Simulation summary

Crystal & Space group & System & Method & Remark & Result & experiment \\
\hline
AgInFe2Te4 & I-42m & -0.75% biaxial strain in the (001) plane & PBEsol & - & lattice constant a 6.094 Å; length of lattice vector c 12.36 Å; volumetric mass density 6.115 g/cm3; strain perpendicular to the (001) plane 1.151 % & - \\
MgHgTe$_{10}$ & #12 & at 2 GPa & PBEsol & - & lattice constant a 10.72 Å; b-axis lattice constant 7.781 Å; length of lattice vector c 8.802 Å; volumetric mass density 7.027 g/cm3; mean distance to the closest neighbouring atom 2.819 Å; shortest Mg–neighbor distance in the first coordination shell 2.920 Å & - \\
Mn$_{2}$FeTe$_{3}$ & #167 & +3% biaxial strain in the (0001) plane & PBEsol & - & lattice constant a 7.318 Å; length of lattice vector c 15.53 Å; volumetric mass density 7.589 g/cm3; mean distance to the closest neighbouring atom 2.637 Å; shortest Te–neighbor distance in the first coordination shell 2.729 Å; d$_{max}$ from Te to its first coordination shell 2.807 Å & - \\
B2 AuZn & - & - & PBEsol & - & lattice constant a 3.129 Å; volumetric mass density 14.21 g/cm3; mean distance to the closest neighbouring atom 2.710 Å & a = 3.152 Å (CsCl type (B2)) \\
K2AgFeF6 & Fm-3m & +2% uniaxial strain along [111] & PBE & not the ground state & lattice constant a 8.741 Å; volumetric mass density 3.541 g/cm3; mean distance to the closest neighbouring atom 2.229 Å; shortest Ag–neighbor distance in the first coordination shell 2.400 Å; d$_{max}$ from Ag to its first coordination shell 2.400 Å; ⟨ε$_{⊥}$⟩ -0.944 % & - \\
RuFe & #8 & +0.5% biaxial strain in the (001) plane & PBEsol & doubtful & lattice constant a 8.492 Å; b-axis lattice constant 2.586 Å; length of lattice vector c 7.117 Å; volumetric mass density 11.03 g/cm3; mean distance to the closest neighbouring atom 2.500 Å; shortest Fe–neighbor distance in the first coordination shell 2.480 Å & - \\
Ge6Sn2Se7Te & Pm & +3% biaxial strain in the (001) plane & r2SCAN & - & lattice constant a 10.24 Å; b-axis lattice constant 4.149 Å; length of lattice vector c 9.878 Å; volumetric mass density 5.666 g/cm3; mean distance to the closest neighbouring atom 2.680 Å; shortest Se–neighbor distance in the first coordination shell 2.581 Å & - \\
HfSn$_{3}$O$_{8}$ & #47 & - & PBEsol & - & lattice constant a 3.205 Å; b-axis lattice constant 6.762 Å; length of lattice vector c 6.790 Å; volumetric mass density 7.477 g/cm3; mean distance to the closest neighbouring atom 2.071 Å; shortest Sn–neighbor distance in the first coordination shell 2.069 Å & - \\